First-principles data

TlSe-type InGaSe2 [I4/mcm], +3.6% biaxial strain in the (001) plane; HSEsol+SOC; strain energy 11.66 meV atom⁻¹; average in-plane stress (σxx + σyy)/2 (tensile > 0) 1.952 GPa
KTlO [No. 12], -2.4% [010] uniaxial strain; PET-OMat-S (machine-learned potential); strain energy 1.854 meV atom⁻¹; axial stress under uniaxial loading (tensile positive) -1.030 GPa
Sc5AlGaN7 [R3m], -1% biaxial strain in the (0001) plane; DFT-PBEsol; strain energy 3.622 meV atom⁻¹; average in-plane stress (σxx + σyy)/2 (tensile > 0) -5.356 GPa
NpNi2 [No. 166], +0.5% [0001] uniaxial strain; PET-OMat-S (machine-learned potential); strain energy 4.105 meV atom⁻¹; axial stress under uniaxial loading (tensile positive) 0.163 GPa